Calculated properties

GaCu3Pd4 (space group No. 47) | LDA (remark: doubtful: it includes the strain energy of another functional's geometry) | total energy with respect to the I4/mmm-ordered phase 15.31 meV per atom
Tl2TaTi3C2 (space group No. 156) | HISS+SOC | volume per atom 15 Å3/atom